Crystal & System & Theory & Remark & ΔBE(In 3d) relative to the In mean in the defect-free film [eV] \\
\hline
amorphous InGaZnO$_{4}$ generated with a cooling rate of 270 K/ps & In atom (with a share of the trapped electrons; neighbours O at 2.09, 2.27, 2.28 and 2.39 Å; nearest metal Zn at 2.77 Å; 1.59 Å from the defect) at an O vacancy (charge 0; the missing O was bonded to 1 In, 1 Ga and 2 Zn; nearest metals In at 1.6 Å, Zn at 1.8 Å, Ga at 2.3 Å, Zn at 2.8 Å and Ga at 3.4 Å) & HSE06 ΔSCF on r2SCAN geometries & not checked against measurements; a learned potential made the glass & -0.38 \\